Calculated properties

Crystal, Symmetry, Method, Result
magnesium indium telluride, I4̄, r²SCAN+rVV10 and r²SCAN, frequency of the strongest IR mode 236 1/cm; intensity of the strongest IR band 425 km/mol; total IR intensity 1208 km/mol; highest infrared-active longitudinal optical mode frequency 272 1/cm
BiMg₂AlO₆, R3, DFT-r2SCAN, frequency of the strongest IR mode 484 1/cm; intensity of the strongest IR band 1654 km/mol; total IR intensity 7348 km/mol; highest infrared-active longitudinal optical mode frequency 704 1/cm
AuIn₅Te₈, C2, r²SCAN+rVV10, Au root mean square displacement (1D RMSD) at 0 K 0.049 Å; In root mean square displacement (1D RMSD) at 0 K 0.044 Å; Te root mean square displacement (1D RMSD) at 0 K 0.043 Å
cesium metavanadate, Pbcm, DFT-r2SCAN, minimum vanadium–oxygen bond distance d_min 1.63 Å; minimum cesium–oxygen bond distance d_min 3.10 Å